{"compound": "ordered Ga0.25Al0.75Sb", "space_group": "P-43m", "method": "G0W0 from r²SCAN (with r²SCAN's spin-orbit coupling added)", "calculated least direct gap by G0W0 with spin-orbit coupling [eV]": 1.31, "calculated excess of the least direct gap over the band gap by G0W0 with spin-orbit coupling [eV]": 0.23}
{"compound": "Mg2ScSbO6", "space_group": "R3", "method": "G0W0 from r²SCAN (with r²SCAN's spin-orbit coupling added)", "calculated least direct gap by G0W0 with spin-orbit coupling [eV]": 6.24, "calculated excess of the least direct gap over the band gap by G0W0 with spin-orbit coupling [eV]": 0.05}
{"compound": "GeSiO4", "space_group": "I-4", "method": "G0W0 from r²SCAN (with r²SCAN's spin-orbit coupling added)", "calculated least direct gap by G0W0 with spin-orbit coupling [eV]": 8.69, "calculated excess of the least direct gap over the band gap by G0W0 with spin-orbit coupling [eV]": 0.07}
{"compound": "CsTa(PO4)2", "space_group": "C2/m", "method": "G0W0 from r²SCAN (with r²SCAN's spin-orbit coupling added)", "calculated least direct gap by G0W0 with spin-orbit coupling [eV]": 6.50, "calculated excess of the least direct gap over the band gap by G0W0 with spin-orbit coupling [eV]": 0.08}
{"compound": "elpasolite K2NaAlF6", "method": "G0W0 from r²SCAN", "calculated least direct gap by G0W0 with spin-orbit coupling [eV]": 12.38, "calculated excess of the least direct gap over the band gap by G0W0 with spin-orbit coupling [eV]": 0.00}
{"compound": "ordered CdTe0.8Se0.2", "space_group": "I-4", "method": "G0W0 from r²SCAN (with r²SCAN's spin-orbit coupling added)", "calculated least direct gap by G0W0 with spin-orbit coupling [eV]": 1.49, "calculated excess of the least direct gap over the band gap by G0W0 with spin-orbit coupling [eV]": 0.00}
{"compound": "Na2CdSiO4", "space_group": "Pc", "method": "G0W0 from r²SCAN (with r²SCAN's spin-orbit coupling added)", "calculated least direct gap by G0W0 with spin-orbit coupling [eV]": 5.46, "calculated excess of the least direct gap over the band gap by G0W0 with spin-orbit coupling [eV]": 0.11}
{"compound": "ScSb5O9", "space_group": "Cm", "method": "G0W0 from r²SCAN (with r²SCAN's spin-orbit coupling added)", "calculated least direct gap by G0W0 with spin-orbit coupling [eV]": 4.00, "calculated excess of the least direct gap over the band gap by G0W0 with spin-orbit coupling [eV]": 0.26}
{"compound": "POBr2F", "space_group": "Pnma", "method": "G0W0 from r²SCAN (with r²SCAN's spin-orbit coupling added)", "calculated least direct gap by G0W0 with spin-orbit coupling [eV]": 7.64, "calculated excess of the least direct gap over the band gap by G0W0 with spin-orbit coupling [eV]": 0.00}
{"compound": "Ag2HgSnTe2S2", "space_group": "C2", "method": "G0W0 from r²SCAN (with r²SCAN's spin-orbit coupling added)", "calculated least direct gap by G0W0 with spin-orbit coupling [eV]": 0.44, "calculated excess of the least direct gap over the band gap by G0W0 with spin-orbit coupling [eV]": 0.00}
{"compound": "spinel ZnGa2O4", "method": "G0W0 from r²SCAN (with r²SCAN's spin-orbit coupling added)", "calculated least direct gap by G0W0 with spin-orbit coupling [eV]": 5.23, "calculated excess of the least direct gap over the band gap by G0W0 with spin-orbit coupling [eV]": 0.25}
{"compound": "ordered Hg0.4Cd0.4Zn0.2Te", "space_group": "I-4m2", "method": "G0W0 from r²SCAN (with r²SCAN's spin-orbit coupling added)", "calculated least direct gap by G0W0 with spin-orbit coupling [eV]": 0.65, "calculated excess of the least direct gap over the band gap by G0W0 with spin-orbit coupling [eV]": 0.00}
{"compound": "SrLa2Al2O7", "space_group": "Cmmm", "method": "G0W0 from r²SCAN (with r²SCAN's spin-orbit coupling added)", "calculated least direct gap by G0W0 with spin-orbit coupling [eV]": 5.54, "calculated excess of the least direct gap over the band gap by G0W0 with spin-orbit coupling [eV]": 0.00}
{"compound": "SrLa2Te4", "space_group": "I-42d", "method": "G0W0 from r²SCAN (with r²SCAN's spin-orbit coupling added)", "calculated least direct gap by G0W0 with spin-orbit coupling [eV]": 2.03, "calculated excess of the least direct gap over the band gap by G0W0 with spin-orbit coupling [eV]": 0.00}
{"compound": "claudetite (As2O3)", "space_group": "P21/c", "method": "G0W0 from r²SCAN (with r²SCAN's spin-orbit coupling added)", "calculated least direct gap by G0W0 with spin-orbit coupling [eV]": 6.16, "calculated excess of the least direct gap over the band gap by G0W0 with spin-orbit coupling [eV]": 0.16}
{"compound": "hexagonal antiperovskite Ba3SbN", "method": "G0W0 from r²SCAN (with r²SCAN's spin-orbit coupling added)", "calculated least direct gap by G0W0 with spin-orbit coupling [eV]": 1.41, "calculated excess of the least direct gap over the band gap by G0W0 with spin-orbit coupling [eV]": 0.00}
{"compound": "KNbWO6", "space_group": "Ima2", "method": "G0W0 from r²SCAN (with r²SCAN's spin-orbit coupling added)", "calculated least direct gap by G0W0 with spin-orbit coupling [eV]": 4.81, "calculated excess of the least direct gap over the band gap by G0W0 with spin-orbit coupling [eV]": 0.00}
{"compound": "La2Zr2O7", "space_group": "Cmc21", "method": "G0W0 from r²SCAN (with r²SCAN's spin-orbit coupling added)", "calculated least direct gap by G0W0 with spin-orbit coupling [eV]": 6.09, "calculated excess of the least direct gap over the band gap by G0W0 with spin-orbit coupling [eV]": 0.00}
{"compound": "Ca3SnSe4", "space_group": "P4/mmm", "method": "G0W0 from r²SCAN (with r²SCAN's spin-orbit coupling added)", "calculated least direct gap by G0W0 with spin-orbit coupling [eV]": 0.88, "calculated excess of the least direct gap over the band gap by G0W0 with spin-orbit coupling [eV]": 0.00}
{"compound": "POClF2", "space_group": "Pnma", "method": "G0W0 from r²SCAN", "calculated least direct gap by G0W0 with spin-orbit coupling [eV]": 10.18, "calculated excess of the least direct gap over the band gap by G0W0 with spin-orbit coupling [eV]": 0.00}
{"compound": "ordered Mg0.5Zn0.5Se", "space_group": "P-4m2", "method": "G0W0 from r²SCAN (with r²SCAN's spin-orbit coupling added)", "calculated least direct gap by G0W0 with spin-orbit coupling [eV]": 3.46, "calculated excess of the least direct gap over the band gap by G0W0 with spin-orbit coupling [eV]": 0.00}
{"compound": "Sb2TeSe2", "space_group": "R-3m", "method": "G0W0 from r²SCAN (with r²SCAN's spin-orbit coupling added)", "calculated least direct gap by G0W0 with spin-orbit coupling [eV]": 0.45, "calculated excess of the least direct gap over the band gap by G0W0 with spin-orbit coupling [eV]": 0.00}
{"compound": "minyulite (KAl2(PO4)2F·4H2O)", "method": "G0W0 from r²SCAN", "calculated least direct gap by G0W0 with spin-orbit coupling [eV]": 8.92, "calculated excess of the least direct gap over the band gap by G0W0 with spin-orbit coupling [eV]": 0.02}
{"compound": "PbZrO4", "space_group": "P2/c", "method": "G0W0 from r²SCAN (with r²SCAN's spin-orbit coupling added)", "calculated least direct gap by G0W0 with spin-orbit coupling [eV]": 3.54, "calculated excess of the least direct gap over the band gap by G0W0 with spin-orbit coupling [eV]": 0.15}
{"compound": "double perovskite Ba2ScNbO6", "method": "G0W0 from r²SCAN (with r²SCAN's spin-orbit coupling added)", "calculated least direct gap by G0W0 with spin-orbit coupling [eV]": 4.61, "calculated excess of the least direct gap over the band gap by G0W0 with spin-orbit coupling [eV]": 0.00}
{"compound": "Ge2SeS", "space_group": "P21/m", "method": "G0W0 from r²SCAN (with r²SCAN's spin-orbit coupling added)", "calculated least direct gap by G0W0 with spin-orbit coupling [eV]": 1.71, "calculated excess of the least direct gap over the band gap by G0W0 with spin-orbit coupling [eV]": 0.00}